Simulation summary

[DFT (r2SCAN)] tetragonal Y₄Rh₃Au (space group No. 123): reflectance at a wavelength of 450 nm = 34 %, reflectance at a wavelength of 550 nm = 44 %, reflectance at a wavelength of 633 nm = 57 %, reflectance at a wavelength of 650 nm = 60 %
[r2SCAN+U+rVV10] trigonal CdMn₂Cl₆ (space group No. 162): shortest Mn–Cl bond length = 2.55 Å, shortest Cd–Cl bond length = 2.63 Å